| compound | symmetry | case | method | ground-state partial charge on arsenic from Bader analysis [e] | defect-induced change in the Bader charge on arsenic [e] |
|---|---|---|---|---|---|
| zinc blende GaAs | F-43m | defect pair of a substitutional Se impurity at the As site and a substitutional Zn impurity at the Ga site, charge 0, atom: As with 1 Zn at 2.42 Å and 3 Ga at 2.43 to 2.44 Å, 2.4 Å from the defect | r2SCAN | -0.68 | -0.01 |